Simulation summary

Compound & Space group & Functional & Mixing energy relative to Fr$_{3}$HCl$_{2}$ and Fr$_{3}$HBr$_{2}$ in the P-3m1 structure [meV per atom] \\
\hline
Fr$_{3}$HBrCl & C2/m & HSE & 2.662 \\
Fr6H2BrCl3 & Cm & HSE & 1.304 \\